Crystal	Symmetry	System	Method	Result
RbGeO₆I(112̄0)	P312, no. 149	5.1 Å thin film	PBEsol	theoretical band gap 1.20 eV
RbLaSe₂	R3̄m, no. 166	Br_{Se} defect, 6.25% Br-doped	HSE06	theoretical widest gap near the Fermi level 2.792 eV; theoretical gap between filled and empty levels 0.000 eV